Simulation summary

Zr5IrCu4 (space group P4/mmm)
functional: r2SCAN meta-GGA
elastic modulus c11: 168 GPa
elastic modulus c12: 132 GPa
elastic modulus c13: 115 GPa
elastic modulus c33: 177 GPa
elastic modulus c44: 48.8 GPa
elastic modulus c66: 55.0 GPa

CeIBr (space group P63/mmc)
functional: HSE06 hybrid DFT
computed band gap: 0.00 eV

TiSb (titanium monoantimonide) (space group P6_3/mmc)
functional: r2SCAN meta-GGA
unscreened intraband plasma energy: 1.62 eV
minimum unscreened plasma energy over polarizations: 1.03 eV
energy of the lowest-lying plasmon: 17.02 eV
total solar absorptance of an opaque surface: 50 %
visible transmittance T_vis at a film thickness of 10 nm: 26 %
spectral extent of optical hyperbolicity: 0.00 eV

Cr4GaC2As (space group P-6m2)
functional: r2SCAN meta-GGA
net magnetization: 0.01 μB/atom

GaTeI (space group P2_1/c)
functional: r2SCAN+rVV10
mean net atomic charge of Ga from Bader analysis: 0.78 e
mean net atomic charge of Te from Bader analysis: -0.36 e
mean net atomic charge of I from Bader analysis: -0.42 e

LiSr3SbO6 (space group R-3c)
functional: r2SCAN meta-GGA
conduction-band effective mass parallel to the ab plane: 0.45 mₑ
electron effective mass along c: 0.41 mₑ

KNpN2 (space group C2/m)
functional: HSE06 hybrid DFT
computed band gap: 2.84 eV

TlHgPF6 (space group Cm)
functional: r2SCAN+SOC
SOC-induced valence-band spin splitting: 0.00 meV
spin-splitting parameter α of the valence band: 0.13 eV Å
spin-orbit-induced spin splitting in the conduction band: 380 meV

Cu3Ge (copper germanide) (space group Pm-3m)
functional: r2SCAN meta-GGA
remark: metallic, and in good metals electrons carry most of the heat
electronic thermal conductivity κe at room temperature estimated using the Wiedemann-Franz law: 130 W/m-K
ratio of bulk modulus to shear modulus: 2.83
longitudinal wave velocity: 4.89 km s⁻¹
S-wave velocity VS: 2.40 km s⁻¹
Debye-averaged speed of sound: 2.69 km s⁻¹
characteristic Debye temperature Θ: 346 K
κL,min: 1.0 W/m-K

Cs2CuH5 (space group I4mm)
functional: r2SCAN meta-GGA
density of states effective mass for electrons: 1.9 mₑ
effective density of states in the conduction band at room temperature: 6.7e+19 per cm³
gap to the next-higher conduction band: 2.46 eV
effective mass (holes): 2.1 mₑ
density-of-states mass md* for holes: 4.0 mₑ
valence band effective density of states Nv at room temperature: 2e+20 per cm³

ScZrZn (space group I4mm)
functional: r2SCAN meta-GGA
DOS at the Fermi level: 1.13 per eV per atom

Sc6ZrSn (space group P4/mmm)
functional: r2SCAN meta-GGA
average QTAIM atomic volume of Sc: 17.3 Å^3
average QTAIM atomic volume of Zr: 43.1 Å^3
average QTAIM atomic volume of Sn: 41.9 Å^3